First-principles data

formula  symmetry  system  functional  remark  mean lattice thermal conductivity at 300 K by the Boltzmann equation in r2SCAN+U [W/(m K)]  lattice thermal conductivity in its worst direction at 300 K by the Boltzmann equation in r2SCAN+U [W/(m K)]  ratio of the best direction's lattice thermal conductivity to the worst's at 300 K by the Boltzmann equation in r2SCAN+U
rhombohedral NiZnO₂  R-3m  temperature: 300  Boltzmann equation in r2SCAN+U  without scattering by spins  12.11  12.09  1.00